{"compound": "Al adatom on Al/Cu-terminated θ-CuAl2(101)", "system": "as-cleaved surface cell kept, top atoms shifted to the lowest minimum found", "method": "PBEsol + transition-state theory with r2SCAN vibrations", "remark": "the same calculation in r2SCAN missed its lab check on pure metals' adatoms; this form of the face wouldn't be stable in equilibrium; the path runs obliquely to this direction", "log₁₀(D_∥ / cm² s⁻¹) of the defect at 300 °C, parallel to [-1-11]": -6.2, "common logarithm of the surface mass-transport product δD (cm³/s) for diffusion along [-1-11] in stoichiometric material at 100 °C": -24.7, "common logarithm of the surface mass-transport product δD (cm³/s) for diffusion along [-1-11] in stoichiometric material at 300 °C": -19.0, "common logarithm of the surface mass-transport product δD (cm³/s) for diffusion along [-1-11] in stoichiometric material at 400 °C": -17.4}